Crystal, Case, Theory, Remark, Initial-state contribution to the N 1s core-level shift relative to the substrate peak [eV]
"TiN(111) covered by 2/3 ML O + 1/3 ML OH, both on the N sites that continue the bulk lattice", "N atom (bonded to 2 H, and to Ti of the surface) of intact adsorbed NH2, coverage 1.08 per nm²", r2SCAN ΔSCF on r2SCAN+rVV10 geometries, "its lab check passed, but had no case like this; an idealized termination; at best metastable, as a reacted form is lower; a bond of the surface opens", 0.05